[rVV10] C5H7Br2N5 (Pnma): electron effective mass = 2.39 mₑ
[rVV10] C₈H₈ClNO₆ (P1̄, #2), at 2 GPa: electron effective mass = 2.22 mₑ
[DFT-r2SCAN] SnPb₅S₃Te₃ (P3m1, #156), +2.4% uniaxial strain along [0001]: electron effective mass = 0.19 mₑ
[DFT-HSE06] TaCa₂ScO₆ (Fm3̄m, #225), on the lattice of ScPb2TaO6: electron effective mass = 0.56 mₑ
[DFT-PBEsol] ordered Mg₀.₂Zn₀.₄Hg₀.₄Te (Cm, #8): electron effective mass = 0.05 mₑ
[HSE06+D3] nitrogen (P6₃/mmc, #194), +2% biaxial strain in the (0001) plane, other dimensions held: electron effective mass = 1.66 mₑ
[DFT-PBEsol] Ag₃K₂CsC₆ (C2/m, #12): electron effective mass = 0.50 mₑ
[mTASK] C₄H₁₂CuN₂O₄ (P2₁/c, #14), at 1 GPa (remark: doubtful: the run may have ended in a false, metastable or unconverged electronic or spin state): electron effective mass = 6.16 mₑ
[DFT-PBEsol] HgMg₂C₃N₆ (C2/m, #12) (remark: doubtful): electron effective mass = 1.08 mₑ
[DFT-r2SCAN] Na₂CsAs (Fm3̄m, #225): electron effective mass = 0.13 mₑ
[v2-sregTM] C₁₀H₆P₄O₄ (Fmmm, #69): electron effective mass = 0.19 mₑ
[DFT-r2SCAN] cesium nickel fluoride (Pm3̄m, #221) (remark: not the ground state; doubtful): electron effective mass = 1.86 mₑ
[HISS] C3H5N9 (P-1), -2% biaxial strain in the (001) plane: electron effective mass = 1.93 mₑ
[r2SCAN+D3(BJ)] PbH₃BrClF (Pnma, #62), at 4 GPa: electron effective mass = 0.92 mₑ
[DFT-r2SCAN] SnZrCa₂S₆ (P2₁/c, #14): electron effective mass = 0.52 mₑ
[DFT-HSE06] cadmium cyanamide (R3̄m, #166), -0.8% biaxial strain in the (0001) plane: electron effective mass = 0.65 mₑ
[DFT (LDA)] MgGeO3 (P4mm): electron effective mass = 0.25 mₑ
[r2SCAN+D3(BJ)] urea phase IV (CH₄N₂O): electron effective mass = 0.95 mₑ
[r2SCAN+D3(BJ)] GaAl3P2Sb2 (Amm2), -2% uniaxial strain along [001]: electron effective mass = 0.21 mₑ
[DFT-PBEsol] CuCN (P6mm), +2.4% biaxial strain in the (11-20) plane: electron effective mass = 0.33 mₑ
[LAK] InScO3 (R3m): electron effective mass = 0.32 mₑ
[OFR2] CdTiWO6 (P-31c) (remark: doubtful): electron effective mass = 1.50 mₑ
[DFT-PBEsol] SnY₂MgO₆ (P6̄m2, #187): electron effective mass = 0.56 mₑ
[MS2] PbBiSe2F (P4/nmm): electron effective mass = 0.17 mₑ
[DFT-PBEsol] Ba3Ti2O7 (Imm2) (remark: doubtful): electron effective mass = 0.86 mₑ
[PBEsol+U] NbRb₂SeCl₅ (I4mm, #107) (remark: doubtful): electron effective mass = 2.01 mₑ
[DFT-HSE06] LaRbS₂ (R3̄m, #166): electron effective mass = 0.58 mₑ
[PBEsol+D3(BJ)] C₂₂H₂F₁₀O₂Se₃ (P1̄, #2) (remark: doubtful): electron effective mass = 8.22 mₑ
[SCAN+rVV10] PtHfS₂Se₂ (Cm, #8): electron effective mass = 0.41 mₑ
[DFT-HSE06] Sr2MoCdO6 (Fm-3m): electron effective mass = 1.96 mₑ
[r2SCAN+D3(BJ)] 1T-platinum disulfide (P3̄m1, #164), +1% biaxial strain in the (10-10) plane (remark: doubtful): electron effective mass = 0.31 mₑ
[DFT-r2SCAN] VInMg₂O₆ (R3, #146): electron effective mass = 1.32 mₑ